Computed values

tetragonal Pd8Zr33N30 (space group I4/mmm); DFT-r2SCAN; heat of formation -1.7 eV/atom
hexagonal CaHfN2 (space group P63mc); DFT-r2SCAN; heat of formation -1.7 eV/atom
rhombohedral Fe8TiO14 (space group R3); r²SCAN+U; heat of formation -1.9 eV/atom
tetragonal Ni3Cu2 (space group I4/mmm); DFT-r2SCAN; heat of formation 0.0 eV/atom